DFT results

Task: estimate the GGA-PBEsol result for ordered Hf0.5Zr0.25Ti0.25O2 in #121.
Answer: calculated E_gap 3.3 eV